DFT results

- GaAs (F-43m), As on Ga's site at the extrinsic stacking fault on (111), charge 0: r2SCAN (VASP) Bader charge of As (on the site nearest the fault plane) 0.2 e, shortest As-As distance (on the site nearest the fault plane) 2.584 Å, displacement of As off its site (on the site nearest the fault plane) 0.03 Å, Bader charge of As (far from the fault) 0.2 e, shortest As-As distance (far from the fault) 2.598 Å, displacement of As off its site (far from the fault) 0.00 Å